Compound, Space group, System, Theory, Remark, Substitution energy [eV]
Al₂C₅Hf₂Si₂, "R3m, #160", "Pb substituting for Al (Pb_Al) (3-fold site), 1 in 8", mBEEF, doubtful: it includes the strain energy of another functional's geometry, 5.7
La₂O₄Zn, "P1̄, #2", "Se substituting for O (Se_O) (site 4 of 4), 1 in 16", WC, doubtful: it includes the strain energy of another functional's geometry, 2.6
Mg3BN3, P63/mmc, "Au substituting for B, 1 in 6", MACE-MPA-0 (machine-learned potential), -, 3.8
Au₂BiIn, "Pmmn, #59", "Cd substituting for In (Cd_In), 1 in 8", DFT-r2SCAN, -, 0.2